DD-PBE0 on HSE06 geometries gives the Li–Ti complex (Li_Ga–Ti_Ga) in beta-gallium oxide (#12) (charge 0, spin 1/2, on the Ga site with 4 O at a mean 1.84 Å and the Ga site with 6 O at a mean 2.00 Å, about C1 symmetry, nucleus: Ga with 4 O at 1.83 to 1.86 Å, 3.31 Å from the atom with the most spin) a spin-up minus spin-down electron count in the atom's Voronoi cell of -0.002 electrons.
hybrid DFT (HSE06) gives the La–La complex (La_Al–La_Al) in sapphire (alumina) (charge +1, spin 1/2, about C1 symmetry, nucleus: La with 10 O at 2.15 to 3.01 Å, part of the defect, 4.11 Å from the atom with the most spin) a spin-up minus spin-down electron count in the atom's Voronoi cell of 0.029 electrons, a s-orbital spin population in the atom's PAW sphere of 0.003 electrons, a p-orbital spin population in the atom's PAW sphere of 0.021 electrons, a d-orbital spin population in the atom's PAW sphere of 0.006 electrons and a f-electron spin density integrated over the atomic PAW sphere of 0.002 electrons.
hybrid DFT (HSE06) predicts that the B–F complex (B_Si–F_i) in 4H-silicon carbide (4H polytype, charge -1, spin 1/2, on the quasi-cubic site of Si, about C1 symmetry, nucleus: Si with 4 C at 1.83 to 1.91 Å, 1.83 Å from the atom with the most spin) (remark: this charge is never the stable one) has a spin-up minus spin-down electron count in the atom's Voronoi cell of 0.009 electrons, a s-orbital spin population in the atom's PAW sphere of 0.003 electrons, a p-orbital spin population in the atom's PAW sphere of -0.003 electrons and a d-orbital spin population in the atom's PAW sphere of 0.005 electrons.
r2SCAN on HSE06 geometries predicts that the Zn–Cr complex (Zn_Si–Cr_i) in c-silicon (charge -1, spin 5/2, about C3v symmetry, nucleus: Si with 4 Si at 2.36 Å, 4.53 Å from the atom with the most spin, mean of 3 alike) has a spin-up minus spin-down electron count in the atom's Voronoi cell of 0.009 electrons.
r2SCAN on HSE06 geometries predicts that Au on In's site in zinc-blende InP (F-43m) (charge +1, spin 3/2, about Td symmetry, nucleus: In with 4 P at 2.56 Å, 7.22 Å from the atom with the most spin, mean of 12 alike) (remark: the ground state is unsure) has a spin-up minus spin-down electron count in the atom's Voronoi cell of -0.001 electrons.
hybrid DFT (HSE06) predicts that the Sc–Si complex (Sc_Al–Si_Al) in w-aluminum nitride (charge 0, spin 1/2, about C1 symmetry, nucleus: Al with 4 N at 1.87 to 1.90 Å, 5.32 Å from the atom with the most spin) has a spin-up minus spin-down electron count in the atom's Voronoi cell of 0.009 electrons, a s-orbital spin population in the atom's PAW sphere of 0.004 electrons, a p-orbital spin population in the atom's PAW sphere of 0.003 electrons and a d-orbital spin population in the atom's PAW sphere of 0.001 electrons.
r2SCAN on HSE06 geometries predicts that a Co dopant on a Ga site (Co_Ga) in wurtzite gallium nitride (charge +1, spin 5/2, about C3v symmetry, nucleus: Co with 4 N at 1.90 to 1.91 Å, part of the defect and with the most spin) has a spin-up minus spin-down electron count in the atom's Voronoi cell of 3.036 electrons.
r2SCAN on HSE06 geometries gives the Cl–vacancy complex (Cl_O–V_O) in m-zirconia (charge +2, spin 1/2, on the O site with 3 Zr at a mean 2.09 Å and the O site with 3 Zr at a mean 2.09 Å, about C1 symmetry, nucleus: Zr with 6 O at 2.05 to 2.27 Å, with the most spin) a spin-up minus spin-down electron count in the atom's Voronoi cell of 0.238 electrons.
PBEsol on HSE06 geometries predicts that a Mn dopant on a Zn site (Mn_Zn) in wurtzite zinc oxide (charge 0, spin 5/2, about C3v symmetry, nucleus: Mn with 4 O at 2.03 to 2.04 Å, part of the defect and with the most spin) has a spin-up minus spin-down electron count in the atom's Voronoi cell of 4.451 electrons.
hybrid DFT (HSE06) gives the N–N complex (N_O–N_O) in ferroelectric orthorhombic hafnium oxide (charge +3, spin 1/2, on the O site with 3 Hf at a mean 2.10 Å and the O site with 4 Hf at a mean 2.18 Å, about C1 symmetry, nucleus: Hf with 5 O at 1.96 to 2.16 Å and 2 N at 2.24 to 2.40 Å, 2.4 Å from the atom with the most spin) (remark: the electron may be partly the host's own) a spin-up minus spin-down electron count in the atom's Voronoi cell of 0.051 electrons, a p-orbital spin population in the atom's PAW sphere of 0.003 electrons and a d-orbital spin population in the atom's PAW sphere of 0.041 electrons.
hybrid DFT (HSE06) predicts that Ir on Ti's site in rutile TiO2 (P42/mnm) (charge +2, spin 3/2, about D2h symmetry, nucleus: Ti with 6 O at 1.93 to 2.06 Å, 3.63 Å from the atom with the most spin, mean of 4 alike) has a spin-up minus spin-down electron count in the atom's Voronoi cell of 0.000 electrons and a d-orbital spin population in the atom's PAW sphere of -0.001 electrons.
r2SCAN on HSE06 geometries predicts that La on Zr's site next to a vacancy of O in ZrSiO4 (I41/amd) (charge -2, spin 1/2, about Cs symmetry, nucleus: O with 1 Si at 1.72 Å and 2 Zr at 2.08 to 2.21 Å, 4.37 Å from the atom with the most spin, mean of 2 alike) has a spin-up minus spin-down electron count in the atom's Voronoi cell of 0.015 electrons.
hybrid DFT (HSE06) gives B on Si's site next to S on O's site in α-quartz SiO2 (P3221) (charge +2, spin 1/2, about C1 symmetry, nucleus: S with 1 O at 1.58 Å and 1 Si at 2.36 Å, part of the defect and with the most spin) a spin-up minus spin-down electron count in the atom's Voronoi cell of 0.721 electrons, a s-orbital spin population in the atom's PAW sphere of 0.018 electrons, a p-orbital spin population in the atom's PAW sphere of 0.461 electrons and a d-orbital spin population in the atom's PAW sphere of 0.006 electrons.
hybrid DFT (HSE06) gives the P–Y complex (P_Si–Y_Hf) in hafnium silicate (#141) (charge +1, spin 1/2, about Cs symmetry, nucleus: Si with 4 O at 1.59 to 1.69 Å, 1.69 Å from the atom with the most spin) a spin-up minus spin-down electron count in the atom's Voronoi cell of -0.015 electrons, a s-orbital spin population in the atom's PAW sphere of -0.003 electrons, a p-orbital spin population in the atom's PAW sphere of -0.010 electrons and a d-orbital spin population in the atom's PAW sphere of -0.004 electrons.
r2SCAN on HSE06 geometries gives the La–Ta complex (La_Zr–Ta_Hf) in HZO (#7) (polar orthorhombic phase, Hf and Zr in alternate (001) planes, charge +1, spin 1/2, about C1 symmetry, nucleus: Hf with 7 O at 2.02 to 2.28 Å, 4.02 Å from the atom with the most spin) (remark: a lower, rearranged state exists) a spin-up minus spin-down electron count in the atom's Voronoi cell of 0.007 electrons.
PBEsol on HSE06 geometries predicts that an Ir dopant on a Ga site (Ir_Ga) in zinc-blende gallium arsenide (#216) (charge +1, spin 1/2, about C3v symmetry, nucleus: Ga with 4 As at 2.45 to 2.46 Å, 8.07 Å from the atom with the most spin, mean of 3 alike) (remark: sensitive to the k-mesh) has a spin-up minus spin-down electron count in the atom's Voronoi cell of 0.006 electrons.
PBEsol on HSE06 geometries gives the In–S complex (In_Ge–S_Ge) in diamond-cubic germanium (#227) (at the measured lattice, charge 0, spin 1/2, about C3v symmetry, nucleus: Ge with 4 Ge at 2.45 Å, 6.1 Å from the atom with the most spin, mean of 6 alike) (remark: the cell is far too small for this state; sensitive to the k-mesh) a spin-up minus spin-down electron count in the atom's Voronoi cell of 0.012 electrons.
r2SCAN on HSE06 geometries gives a Mn dopant on a La site (Mn_La) in hexagonal lanthanum oxide (charge +1, spin 3/2, about Cs symmetry, nucleus: La with 7 O at 2.37 to 2.70 Å, 3.91 Å from the atom with the most spin, mean of 2 alike) (remark: this charge is never the stable one) a spin-up minus spin-down electron count in the atom's Voronoi cell of 0.004 electrons.
DD-PBE0 on HSE06 geometries gives Si on Ga's site next to a vacancy of Ga in zinc-blende GaP (F-43m) (charge -1, spin 1/2, about C1 symmetry, nucleus: P with 4 Ga at 2.36 to 2.38 Å, 3.84 Å from the atom with the most spin, the lower in isotropic coupling's size of 2 such) a spin-up minus spin-down electron count in the atom's Voronoi cell of 0.042 electrons.